At the r²SCAN level, orthorhombic Ba₃AlHO₄ in Pnma shows a linear pressure coefficient of Eg of -2.1 meV/GPa, a computed hydrostatic deformation potential of the gap (dE_g/dlnV) of 0.15 eV, a computed V(∂Eg^dir/∂V) of 0.64 eV and a bulk modulus of 71.2 GPa.